optB86b-vdW on r2SCAN geometries predicts that dissolved Mg in Ni2Si (No. 62) (chemical potentials bounded by the elemental phases or spontaneous vacancy formation, competing compounds not considered) (remark: the same calculation in r2SCAN missed its lab check) has a Q (V_Ni mechanism, equilibrium, Ni-rich, from the most stable site) of 4.14 eV and an activation energy for Ni-vacancy-mediated diffusion at equilibrium under Si-rich conditions, referenced to the most stable site of 1.57 eV.
ωB97X-D3(BJ) gives the reactant complex of the gas-phase abstraction RhH(CO)4 + H → Rh(CO)4 + H2 (doublet) a S − ΣS(free reactants) at 298 K, 1 bar of -42.6 J/(mol K).
r2SCAN+rVV10 gives the band of the umbrella of CH3 bonded to C (one mode per cell) at the reacting site after the step O-SiMe3* + ZnEt2 → O-ZnEt* + SiMe3Et (earlier: SiMe3(NMe2) binds at O-H and loses NMe2 as HNMe2) on α-cristobalite SiO2(101) with 4.9 single silanols per nm² (1.6 nm² cell) (remark: such values missed their lab check in r2SCAN+rVV10; the product may have lower forms) a harmonic frequency ω of 1405 cm-1.
DFT-HSE06 gives Ga_Zr–Sc_Zr in monoclinic ZrO2 (charge -1, spin 1/2, about C1 symmetry, nucleus: Zr with 7 O at 2.05 to 2.29 Å, 4.75 Å from the atom with the most spin) (remark: this charge is never the stable one) a CQ(⁹¹Zr) of -27.8 MHz, an asymmetry parameter η of 0.50 and a site spin magnetisation (Voronoi-cell integration) of 0.001 electrons.